DFT results

Within GGA-PBEsol, IrRh3Pt12 [Imm2, No. 44] is found to have a theoretical band gap Eg of 0.00 eV. LaCuP [P6_3/mmc, No. 194] was studied in HSE06 hybrid DFT (remark: doubtful: it includes the strain energy of another functional's geometry), where its enthalpy of formation equals -1.13 eV/atom. Within r2SCAN+rVV10, CoZr4N5 [I4/m, No. 87] (spins alternating (110) planes) is found to have a N(E) within ~0.4 eV of EF of 0.276 states/eV per atom and a largest atomic spin magnetic moment of 2.083 μ_B. ScAg2BiS4 [P2/m, No. 10] was studied in PET-MAD-S 1.6+D3(BJ) (machine-learned potential), where its atomic volume equals 20.5 Å^3/atom. ordered HgSe0.75S0.25 [P-1, No. 2] was studied in DFT-LDA (remark: doubtful: it includes the strain energy of another functional's geometry), where its E − E(Pm ordering) equals -0.381 meV per atom. Within PBEsol+SOC, ZrNi8 [I4/mmm, No. 139] is found to have a magnetization M of 0.20 μB/atom. CdZn6Se7 [R3m, No. 160] was studied in r2SCAN meta-GGA, where its bulk modulus equals 63 GPa. Within GGA-PBEsol, CoPd2Ni6 [C2/m, No. 12] is found to have a theoretical band gap Eg of 0.00 eV.